Simulation summary

We ran MS0 on a K2TiBr4I2(001) slab (C2/m, no. 12) (18.7 Å thick film) and found that its ionization energy is 6.29 eV.

We ran HSE on a NaCd4As3(11-20) slab (R-3m, no. 166) (11.1 Å thick film) and found that its ionization energy is 4.71 eV.

We ran HISS on the (100) surface of K2SbBr5 (C2) (11.8 Å film) and found that its ionization energy is 6.89 eV.

When the (100) surface of CoPS (P21/c) (10.7 Å film) is calculated with LDA, the ionization energy is 5.22 eV.

When a Ba4PI5(100) slab (C2/m, no. 12) (10.1 Å thick film) is calculated with GGA-PBEsol, the ionization energy is 4.69 eV.

When a neutral Se-on-Te antisite (site 4 of 6) in a sheet of Bi5SbSe3Te6 (30-atom cell) is calculated with GGA-PBEsol (remark: doubtful), the ionization energy is 5.44 eV.

We ran OFR2 on the (101) surface of Zr2TiO6 (P42/mnm) (8.5 Å film) and found that its ionization energy is 7.54 eV.

We ran BEEF-vdW on a CsAuH3(100) slab (I4/mmm, no. 139) (12.5 Å thick film) and found that its ionization energy is 5.54 eV.

When a BaTiS4(110) slab (C2/c, no. 15) (12.7 Å thick film) is calculated with MGGAC, the ionization energy is 5.28 eV.

When a MgHg2S3(010) slab (Imm2, no. 44) (6.1 Å thick film) is calculated with HISS, the ionization energy is 6.86 eV.

We ran LDA on a 2D sheet of PtTeSe4 and found that its ionization energy is 5.34 eV.

When a 2D sheet of AuHS (Aem2, no. 39) (number of layers: 1) is calculated with r2SCAN+D3(BJ), the ionization energy is 4.68 eV.

We ran r2SCAN+D3(BJ)-ATM on a V3PO7(11-20) slab (R3m, no. 160) (8.0 Å thick film) and found that its ionization energy is 4.60 eV.

When an AgBr3(11-20) slab (R-3m, no. 166) (6.3 Å thick film) is calculated with SCAN+rVV10, the ionization energy is 6.54 eV.

We ran r2SCAN+rVV10 on the (100) surface of Cs2CuMnCl6 (I4/mmm) (3.6 Å film) and found that its ionization energy is 6.00 eV.

We ran HSE on a HgZn4SeTe4(010) slab (Cm, no. 8) (4.3 Å thick film) and found that its ionization energy is 5.94 eV.